[r2SCAN on HSE06 geometries] monoclinic HfO₂ in P2₁/c, (Zr_Hf + Ti_Hf) complex, charge +1, spin 1/2, about C1 symmetry, nucleus: O with 3 Hf at 2.15 to 2.24 Å and 1 Ti at 2.24 Å, 2.83 Å from the atom with the most spin: eQV_zz/h at the ¹⁷O nucleus = -1.63 MHz, atomic spin population (Voronoi partitioning) = 0.018 electrons